Calculated properties

rev-vdW-DF2 run on Zr2HfS2Se4 in P3m1, #156, -0.75% (0001) biaxial strain finished: photon energy at which the absorption coefficient reaches 10 μm⁻¹ = 1.228 eV, R at 589 nm = 45.66 %, n at 589 nm = 3.170, imaginary part of the refractive index at 589 nm = 2.438, n at 193 nm = 1.655, imaginary part of the refractive index at 193 nm = 1.831
vdW-DF3-opt2 run on theta-TaN, -1.2% (10-10) biaxial strain finished: theoretical energy band gap = 0.00 eV; vs experimental value: unstrained TaN (ε, hexagonal B35): band gap 0 eV (a metal, no gap)
SCAN run on Y4Au2InGa in R-3m, #166 finished: theoretical energy band gap = 0.00 eV
DFT (r2SCAN) run on LaZn4 in Cmcm, +1.8% shear strain between [001] and [100] finished: average nearest-neighbor distance = 2.653 angstrom, shortest Zn–X distance (X in the first shell) = 2.481 angstrom, d_max from Zn to its first coordination shell = 3.018 angstrom